BaMoP2O8 in C2/m, #12, +1.6% biaxial strain in the (001) plane
functional: PBE
remark: doubtful
near-Fermi-level density of states (DOS, window half-width ≈ 0.4 eV): 0.226 states/eV per atom
electron spin polarization in an energy window around E_F: 99.59 %